Computed values

Compound  Symmetry  Case  Functional  Result
RbNbB<sub>2</sub>O<sub>6</sub>  Pmn2<sub>1</sub>, No. 31  electrons in the conduction band  HSE06 + SOC  Seebeck coefficient at 300 K (doping 1e+18 per cm³) -524 μV/K; Seebeck coefficient at 300 K (doping 1e+19 per cm³) -329 μV/K; Seebeck coefficient at 300 K (doping 1e+20 per cm³) -158 μV/K; Seebeck coefficient at 300 K (doping 1e+21 per cm³) -60 μV/K
ordered Mg<sub>0.5</sub>Hg<sub>0.5</sub>S  Cm, No. 8  hole transport  r2SCAN + SOC  Seebeck coefficient at 300 K (doping 1e+18 per cm³) 543 μV/K; Seebeck coefficient at 300 K (doping 1e+19 per cm³) 346 μV/K; Seebeck coefficient at 300 K (doping 1e+20 per cm³) 166 μV/K; Seebeck coefficient at 300 K (doping 1e+21 per cm³) 70 μV/K
Ag<sub>3</sub>SbS<sub>4</sub>  I-42m, No. 121  electrons in the conduction band  HSE06 + SOC  Seebeck coefficient at 300 K (doping 1e+18 per cm³) -275 μV/K; Seebeck coefficient at 300 K (doping 1e+19 per cm³) -110 μV/K; Seebeck coefficient at 300 K (doping 1e+20 per cm³) -31 μV/K
Ca3(BH4)3(BO3)  Cmc21  holes  HSE06 + SOC  Seebeck coefficient at 300 K (doping 1e+18 per cm³) 637 μV/K; Seebeck coefficient at 300 K (doping 1e+19 per cm³) 439 μV/K; Seebeck coefficient at 300 K (doping 1e+20 per cm³) 246 μV/K; Seebeck coefficient at 300 K (doping 1e+21 per cm³) 83 μV/K